Within r2SCAN shifted to the HSE06 gap, copper selenite (CuSeO3) [#14] is found to have a long-wavelength refractive index of 1.95, a high-frequency dielectric constant of 3.80, a refractive index at 589 nm of 2.01, a long-wavelength Δn of 0.088, a birefringence at 589 nm of 0.098 and a reciprocal dispersive power of 20.